Computed values

52.7In2O3–47.3ZnO glass (mol%) | DFT (r2SCAN) (remark: a learned potential made the glass) | zero-frequency dielectric constant 15.5
64.9Al2O3–15.3B2O3–19.8SiO2 glass (mol%) | DFT (r2SCAN) (remark: a learned potential made the glass) | zero-frequency dielectric constant 7.12
53.8Al2O3–46.2ZrO2 glass (mol%) | DFT (r2SCAN) (remark: a learned potential made the glass) | zero-frequency dielectric constant 12.6
53.8Al2O3–38.5SiO2–7.7ZrO2 glass (mol%) | DFT (r2SCAN) (remark: a learned potential made the glass) | zero-frequency dielectric constant 7.01